First-principles data

With HSE06, we obtain for the PdCs₂S₂(110) surface (space group Cmc2₁) (10.6 Å film) a calculated smallest direct gap of 1.276 eV.
With MACE-MPA-0 (machine-learned potential), we obtain for MgHf4N5 (space group I4/m) a volume of 11 Å³/atom.
Calculations on vanadium substituting for Nb in Al₃Pd₂Nb (space group P4/mmm) (1 in 4) with MS-B86bl yield a density of states within about 0.4 eV of the Fermi level of 0.385 states/eV per atom.
Calculations on AlPd₄Ag₂ (space group P1) with HSE06 (remark: doubtful: it includes the strain energy of another functional's geometry) yield a formation energy of -0.4 eV/atom.
Calculations on Cu2C2N2SeS (space group Cm) with PET-OMAD-S (machine-learned potential) yield a transverse speed of sound in a polycrystal of 2.169 km/s and an elastic Debye temperature of 278.2 K.
Calculations on Pt substituting for Pd (Pt_Pd) in CsCl-type PdMn (1 in 16) with PBEsol yield a density of states within about 0.4 eV of the Fermi level of 0.644 states/eV per atom, a net spin moment of the cell of 0.000 μB and a largest spin moment on one atom of 3.848 μB.
Calculations on In8P2SnAs5 (space group P2) (far pair) with HSE06 yield a calculated gap between filled and empty levels of 0.000 eV.
With r2SCAN, we obtain for Cl substituting for S (next to 1 Cu, 2 Sc and 1 Sn) in ScCuSnS3 (space group Cmc21) (5.56% Cl) a lattice constant a of 3.798 Å, a lattice constant b of 13.04 Å, a lattice constant c of 9.862 Å, a mean distance from the doped site to its 4 nearest neighbours of 2.817 Å and a change in volume per atom of -0.219 %.
With r2SCAN, we obtain for Zn₂AgPd (space group Fm3̄m) a volume of 15 Å³/atom.
Calculations on the Ni₃Co(112̄0) surface (space group R3̄m) (6.1 Å film) with r2SCAN yield a density of states within about 0.2 eV of the Fermi level of 1.024 states/eV per atom, a spin polarisation near the Fermi level of -75.95 % and a largest spin moment on one atom of 2.126 μB.
Calculations on a neutral Ga antisite on the B site (Ga_B) (site 1 of 3) in Al₄GaB₃N₈ (space group Cm) (32-atom cell) with HSE06 yield a mean outward shift of the defect site's first shell of neighbours of 0.230 Å and a largest shift of a host atom of 0.245 Å.
Calculations on the lithium metaplumbate(010) surface (space group C2/c) (13.9 Å film) with HSE06 yield a calculated band gap of 2.6 eV.